First-principles data

Formula, Space group, System, Method, Remark, Result
bare rutile TiO2(110), -, "ordered monolayer of the amine C10H6F17N (R-NH2 → RNH2*, R = 1H,1H,2H,2H-perfluorodecyl), 3.49 molecules per nm², 2 per cell", rev-vdW-DF2, not checked against measurements; sensitive to the slab's thickness, SAM formation energy per molecule vs the unfunctionalized surface and gas-phase precursor (negative if exothermic) -1.81 eV; grafting energy per unit area from the vapour onto the ungrafted surface (negative = favourable) -6.3 eV/nm²
"near-interface Ga dangling bond backed by three N, SiO2 on the polar faces of Al0.25Ga0.75N", -, "0.6 Å into the Al0.25Ga0.75N from interface 1, the metal face, (0001), of Al0.25Ga0.75N against SiO2, total charge 0, reaction: among the atoms of Ga• + HF, a step that breaks F-H and forms Al-F and O-H", r²SCAN+rVV10, "one path at one site in one model; a more direct path may be much lower; an end point may not be fully relaxed; a doubtful saddle; no saddle lies above both ends; more than one step, with one saddle converged; not checked against measurements", apparent reaction barrier measured from the isolated neutral dangling bond and gaseous HF -0.79 eV
HfO2, Pca21, "C on O's site next to Ti on Hf's site, charge -1, spin 1/2, on the O site with 3 Hf at a mean 2.10 Å, about C1 symmetry, nucleus: C with 1 Ti at 1.89 Å and 2 Hf at 2.24 to 2.25 Å, part of the defect and with the most spin", r²SCAN on HSE06 geometries, this charge is never the stable one; the electron may be partly the host's own; in a test radical the isotropic part was over 25% off the all-electron value, ¹³C isotropic hyperfine parameter a_iso 86.6 MHz; b(¹³C) (where A∥ = a + 2b) 54.1 MHz
an adatom of Al on free-standing monolayer GeS (puckered), -, -, dielectric-dependent range-separated hybrid r²SCAN, the same atoms are lower as another defect; such values missed their lab check, (+/0) CTL above the VBM 2.01 eV; (+/0) CTL below the CBM 1.45 eV; ε(+1/0) − E_vac -4.14 eV; (0/-) CTL above the VBM 2.16 eV; (0/-) CTL below the CBM 1.30 eV; ε(0/-1) − E_vac -3.98 eV
Al1 Ni3, "Pm-3m, no. 221", "migration of the P interstitial, on the way P takes a site of Ni and pushes that atom out, under 1 bar each of PH3 and H2, as if the solution stayed dilute and no compound formed", r²SCAN+rVV10 + harmonic transition-state theory on rescaled r²SCAN geometries and vibrations, "not checked against measurements; run without spin, though r2SCAN would give the crystal moments", log10 permeability in atoms/(m·s) at 100 °C -3.9; log10 permeability in atoms/(m·s) at 400 °C 8.1
reaction dmap* → CH3N(CH3)CH2C(CH3)O* + H* on Al-terminated NiAl(100), -, dmap: 1-dimethylamino-2-propoxide, harmonic transition-state theory on rev-vdW-DF2, "this method missed its lab check on barriers; the barrier may be too low, as DFT didn't follow the whole path", "log10 of the forward rate constant in s⁻¹ at 200 °C 5.2; log10 of the forward rate constant in s⁻¹ at 300 °C 6.6; log10 of the forward rate constant in s⁻¹ at 400 °C 7.6; 300 °C reverse rate constant per site at unit coverages, log10(k/s⁻¹) 2.8"
amorphous In-Ga oxide (In:Ga = 3:1), -, "O atom (bonded to 3 In; 2.87 Å from the defect) at interstitial H (charge +1; as a hydroxyl; nearest metals In at 2.6 Å, In at 2.6 Å, In at 2.6 Å, In at 2.8 Å and In at 3.2 Å)", r²SCAN, "not checked against measurements; a learned potential made the glass; includes a lasting rearrangement of the glass; without the cell's charged background, about 0.2 eV higher per unit of positive charge; with the core hole its sign may differ", "initial-state O 1s core-level shift (CLS) from the mean O binding energy in the defect-free film -0.35 eV; O 1s BE shift (initial state only, same atom, defective minus pristine) 0.10 eV"
"SiH2I2* → SiH2I* + I* on δ-Ni2Si(100) (axes b < a < c), Ni termination, 22.9 Ni per nm² precoverage", -, 1.05 nm² cell, r²SCAN+rVV10//rev-vdW-DF2, not checked against measurements; may include the slab's own magnetism; it may split as it lands; an adsorbed state may be short-lived, ΔrE for separately adsorbed species -2.74 eV